## Na4Ag3Al10Si4 in I4/mmm
r2SCAN meta-GGA results
ΔHf: -0.08 eV/atom